At the r2SCAN meta-GGA level, PrBi2O4Cl (P4/mmm) shows a hole mass (in the ab plane) of 0.98 m_e and a hole mass (along c) of 2.1 m_e.

According to r2SCAN meta-GGA, Sr3Ta4O12F2 (R-3m) has a hole mass (in the ab plane) of 2.0 m_e.

According to r2SCAN meta-GGA, Fr2GeB4O9 (C2) has a hole mass (at 2° from the normal to the bc plane) of 5.6 m_e.

At the r2SCAN+rVV10 level, C5H5Br2N (Pca21) shows a hole mass (along b) of 1.6 m_e and a hole mass (along a) of 32 m_e.

According to r2SCAN+rVV10, HgIn4P4S (R3m) has a hole mass (in the ab plane) of 0.40 m_e and a hole mass (along c) of 2.0 m_e.

According to r2SCAN meta-GGA, SrZnOS (Cmcm) has a hole mass (along c) of 0.41 m_e, a hole mass (along b) of 1.4 m_e and a hole mass (along a) of 1.7 m_e.

At the r2SCAN+U level, ScAlV2O6 (P1) shows a hole mass (at 17° from [01−1]) of 4.3 m_e, a hole mass (at 24° from a) of 5.8 m_e and a hole mass (at 17° from [1−1−1]) of 12 m_e.

At the r2SCAN+U level, AlCrWO6 (P-31c) shows a hole mass (in the ab plane) of 12 m_e and a hole mass (along c) of 4.3 m_e.

At the r2SCAN meta-GGA level, Mg4HgS5 (R3m) shows a hole mass (in the ab plane) of 0.72 m_e.

At the r2SCAN+U+rVV10 level, Hg3CrO2F6 (C2/m) shows a hole mass (at 18° from [101]) of 2.0 m_e and a hole mass (along b) of 7.7 m_e.

At the r2SCAN+U level, Zn2Mn(AsO4)2 (P-1) shows a hole mass (at 13° from the normal to the bc plane) of 9.1 m_e, a hole mass (at 19° from b) of 16 m_e and a hole mass (at 16° from [01−1]) of 30 m_e.

According to r2SCAN+rVV10, Na2Pb3ThSe6 (C2/m) has a hole mass (at 14° from [101]) of 0.32 m_e, a hole mass (at 15° from [10−1]) of 0.59 m_e and a hole mass (along b) of 0.79 m_e.